Computed values

## B in place of one Al atom 2.9 Å below the Al-terminated NiAl(100) surface
BEEF-vdW on rescaled rev-vdW-DF2 geometries results
remark: the same calculation in rev-vdW-DF2 missed its lab check on pure metals; the clean slab may be magnetic
formation energy of substitutional B at the Al site relative to BH3(g) − 3/2 H2(g) and Al(s): 1.24 eV